An antimony substitutional on germanium (site 1 of 8) in Ge8SSe6Te (space group Pm, No. 6) (1 in 16) was studied in HSE06 hybrid DFT, where its calculated largest energy gap near the Fermi level equals 0.989 eV and its calculated E_gap (HOMO-LUMO) equals 0.000 eV.
Within HSE06 hybrid DFT, a neutral hafnium self-interstitial in Zr3HfO8 (space group C222, No. 21) (36-atom cell) (remark: doubtful: a label or description may not fit the structure that was computed) is found to have a calculated largest energy gap near the Fermi level of 3.689 eV and a calculated E_gap (HOMO-LUMO) of 1.038 eV.